First-principles data

| Compound | Space group | Case | Theory | Remark | Mean electron effective mass [m_e] |
|---|---|---|---|---|---|
| orthorhombic CTe2 | Pbcn | +1.6% biaxial strain in the (001) plane | rVV10 | doubtful | 0.66 |
| triclinic GaTaO4 | P1 | - | PBEsol | - | 1.41 |
| trigonal MgAl2SnO6 | P-3m1 | - | r2SCAN+D3(BJ) | - | 0.45 |
| C4F6 | R-3m | at 6 GPa | LDA | doubtful | 2.53 |